Computed values

Q: What does PBEsol give for Ag substituting for Hg in Ca2HgSn (Fm-3m) (1 in 8)?
A: The ΔE_sub is 0.45 eV.